First-principles data

| crystal | space group | case | method | density of states within about 0.4 eV of the Fermi level [states/eV per atom] |
|---|---|---|---|---|
| Cu2PS4 | I-42m | - | DFT (LDA) | 0.678 |
| Ba5Sr4 | I4/mmm | neutral Sr antisite on the Ba site (next to 4 Ba and 4 Sr), 27-atom cell | DFT-r2SCAN | 1.421 |